First-principles data

| formula | space group | system | theory | remark | surface energy γ [J/m²] | experiment |
|---|---|---|---|---|---|---|
| MgSiO3 | C2/m | (100) surface, 5.2 Å film | SevenNet-l3i5 (machine-learned potential) | - | 0.87 | - |
| MgSi(0 1 0) | No. 2 | 5.8 Å thick film | BLYP | doubtful: it includes the strain energy of another functional's geometry | 0.43 | - |
| wurtzite aluminum arsenide(11-20) | No. 186 | 8.0 Å thick film | PET-OMat-S (machine-learned potential) | - | 0.63 | - |
| PtCu(1 1 0) | No. 99 | 3.9 Å thick film | PET-OMat-S (machine-learned potential) | - | 1.82 | - |
| C54 titanium disilicide(0 1 0) | No. 70 | 6.1 Å thick film | DFT (PBEsol) | - | 2.15 | - |
| TaNbRu2 | P4/mmm | (110) surface, 6.5 Å film | PET-OMat-S (machine-learned potential) | - | 2.36 | - |
| NiPb3P4(1 0 0) | No. 121 | 14.8 Å thick film | DFT (r2SCAN) | doubtful: it includes the strain energy of another functional's geometry | 0.32 | - |
| NiCu2Al3(10-10) | No. 164 | 10.7 Å thick film | revPBE | doubtful: it includes the strain energy of another functional's geometry | 1.15 | - |
| Co2C (dicobalt carbide) | No. 58 | (1 0 0) face, 4.3 Å thick film | DFT (r2SCAN) | doubtful: it includes the strain energy of another functional's geometry | 2.26 | - |
| monoclinic NiP2 | C2/c | (001) surface, 14.5 Å film | SevenNet-l3i5 (machine-learned potential) | - | 1.00 | - |
| Mg2PBr(11-20) | No. 160 | 16.9 Å thick film | SCAN | doubtful: it includes the strain energy of another functional's geometry | 0.43 | - |
| InAlPAs | R3m | (11-20) surface, 6.1 Å film | DFT (PBEsol) | - | 0.72 | - |
| Si2N2O (disilicon dinitride oxide) | No. 36 | (0 1 0) face, 8.2 Å thick film | DFT (PBEsol) | doubtful: it includes the strain energy of another functional's geometry | 2.18 | - |
| KYAl8(0 1 0) | No. 12 | 8.6 Å thick film | DFT (PBE) | doubtful: it includes the strain energy of another functional's geometry | 0.73 | - |
| CaB6 (calcium hexaboride) | No. 221 | (1 1 0) face, 14.6 Å thick film | DFT (PBEsol) | - | 3.11 | - |
| scheelite lanthanum niobate(0 0 1) | - | 8.8 Å thick film | DFT (PBE) | - | 0.62 | - |
| Zn6SeTe5(1 0 0) | No. 5 | 19.1 Å thick film | PW91 | doubtful: it includes the strain energy of another functional's geometry | 0.29 | - |
| β-mercury sulfide(1 1 0) | - | 22.9 Å thick film | Stillinger-Weber (force field) | - | 0.66 | - |
| Fe2CoNi(1 1 0) | No. 47 | 5.9 Å thick film | SevenNet-0 (machine-learned potential) | - | 1.76 | - |
| low quartz (silica) | - | (0001) face, 5.5 Å thick film | PET-OMAD-S (machine-learned potential) | - | 2.35 | SiO2 (quartz, P3121): mean surface energy 0.78 J/m² (powder) |
| Li2Zn2PAs(11-20) | No. 160 | 6.2 Å thick film | PET-OMat-S (machine-learned potential) | - | 0.52 | - |
| TiCoNiSi6(1 0 0) | No. 107 | 7.2 Å thick film | DFT-LDA | - | 1.75 | - |
| delafossite PdCoO2(11-20) | - | 8.4 Å thick film | MACE-MPA-0 (machine-learned potential) | - | 0.92 | - |
| Zr3Te2S(10-10) | No. 155 | 3.7 Å thick film | DFT (PBEsol) | doubtful: it includes the strain energy of another functional's geometry | 1.07 | - |